DFT results

compound & space group & system & method & remark & result \\
\hline
Sb2SeTe2 & C2/m & - & SevenNet-l3i5+D3(BJ) (machine-learned potential) & - & formation enthalpy -0.19 eV per atom \\
USb$_{2}$O$_{6}$ & C2/m & atomically thin sheet, number of layers: 1 & rVV10 & - & electron affinity 4.34 eV \\
Ta$_{2}$W$_{2}$S$_{3}$Se$_{5}$ & Pm & neutral missing Ta atom (VTa) (site 1 of 2), vs. pure elements, 24 atoms/cell & rVV10 & - & ΔE$_{f}$ 3.82 eV \\
Mg$_{2}$CdHgTeSe$_{3}$ & P1 & - & GGA-PBEsol & - & electron effective mass 0.11 m_e \\
MoRuCoSi$_{3}$ & R3m & vanadium atom occupying a Mo lattice site (4-fold site), 1 of 6 replaced & HSE & doubtful: the cell isn't fully relaxed & ΔE$_{sub}$ -0.79 eV \\
Gd$_{3}$InO$_{6}$ & Cmc2$_{1}$ & - & HSE & - & calculated width of the largest electronic gap close to E$_{F}$ 3.980 eV; calculated highest occupied to lowest unoccupied eigenvalue gap 3.980 eV; largest atomic spin magnetic moment 6.941 μ_B \\
Nb6RuAu & Pm-3 & neutral Nb vacancy, 32-atom cell, from the pure elements & r²SCAN & - & ΔE$_{f}$ 3.04 eV \\
PdLi$_{2}$I$_{6}$ & P$\bar{3}$1m, #162 & 2D slab, 1 layer & HSE06+D3 & - & VBM depth below vacuum 6.66 eV \\